Calculated properties

Crystal	Space group	Case	Theory	Energy difference ΔE with respect to the unstrained lattice [meV atom⁻¹]	Average in-plane stress (tensile positive) [GPa]
AgCuAl2Te4	I-4	+1% biaxial strain in the (100) plane	PET-OMAD-S (machine-learned potential)	0.987	0.545